compound, space group, case, functional, remark, result, experiment
PtNi2Cu2Al5, No. 156, -, EAM (force field), -, bulk modulus 85 GPa, -
Mg2Zn4S3Te3, No. 8, "(010) surface plane, 6.2 Å slab", PBEsol+D3(BJ), doubtful: it includes the strain energy of another functional's geometry, surface energy 0.55 J/m2, -
HfZrO4, Pc, "(010) surface, 10.5 Å film", MACE-MPA-0 (machine-learned potential), -, surface energy 0.95 J/m2, -
ScSbSeTe2, No. 160, "P_Te defect (next to 3 Sc), substituted fraction x = 1/14", DFT-LDA, doubtful: it includes the strain energy of another functional's geometry, substitution energy 1.31 eV, -
ordered Ga0.5Al0.5Sb, No. 160, "(11-20) surface plane, 4.4 Å slab", DFT-LDA, -, electron affinity 4.09 eV, -
α-quartz SiO2, P3121, -, HSE06 hybrid DFT, -, computed band gap 7.53 eV, band gap = 8.9 eV (α-quartz)
ordered CdTe0.5S0.5, No. 8, -, DFT (PBEsol), doubtful, static dielectric constant 11.2, -
alpha-WC, -, -, r2SCAN meta-GGA, -, density of states within about 0.4 eV of the Fermi level 0.140 states/eV per atom, -
Ti2W3, No. 12, -, DFT (PBEsol), -, lattice constant a 13.02 Å; lattice constant b 4.428 Å; lattice constant c 2.742 Å; density 13.75 g/cm³; mean distance to the nearest neighbour 2.688 Å; β of the conventional cell 98.74 °, -
RuPdSi4, No. 166, -, DFT (PBEsol), -, density of states within about 0.4 eV of the Fermi level 0.352 states/eV per atom, -
CuIn2O4, No. 141, "Ge_In defect, substituted fraction x = 1/8", HSE03, -, net spin moment of the cell 3.001 μB; largest spin moment on one atom 0.641 μB, -
Ga2CO, P3m1, -, DFT (PBE), -, lowest optical phonon at the zone centre (negative if imaginary) 113.3 cm⁻¹, -
HfSiC2, No. 156, -, DFT (PBE), -, volume 13.3 Å³/atom, -
BaSrTi2O6, P4mm, "neutral Ti vacancy (6-fold site), 40-atom cell", LAK, doubtful, net spin moment of the cell 4 μB, -
MnZnS2, Cm, "Mg substituting for Zn, 1 in 8", MACE-MPA-0 (machine-learned potential), -, substitution energy -1.25 eV, -
GaScO3, No. 156, "2D sheet, layer count 2", DFT (PBEsol), -, computed band gap 0.00 eV, -
Janus SnSSe, P3m1, "Sb substituting for Se, under +0.75% of biaxial strain in the (0001) plane, 1 in 9", r2SCAN+rVV10, doubtful, net spin moment of the cell 0.254 μB; largest spin moment on one atom 0.040 μB, -
CaMg3H8, No. 71, "Va_Mg⁰ defect (site 1 of 2), 24-atom host supercell", DFT (PBE), -, computed widest gap near the Fermi level 0.536 eV; computed gap between filled and empty levels 0.536 eV, -
GeSiN2O, No. 4, "(001) surface plane, 4.8 Å slab", HSE06 hybrid DFT, -, ionization potential 7.39 eV, -
NbVO5, Cm, "(010) surface, 5.6 Å film", DFT-LDA, -, electron affinity 5.06 eV, -
Na3Cl2Br, No. 139, "(110) surface plane, 11.4 Å slab", WC, -, ionization potential 6.51 eV, -
ordered Sn0.125Ge0.875, No. 156, -, rev-vdW-DF2, -, computed gap between filled and empty levels 0.065 eV, -
Cd2AsCl, No. 156, "(11-20) surface plane, 4.4 Å slab", MACE-MPA-0 (machine-learned potential), -, surface energy 0.08 J/m2, -
ordered CsBr0.5I0.5, No. 123, "(110) surface plane, 9.3 Å slab", DFT (PBE), -, ionization potential 5.00 eV, -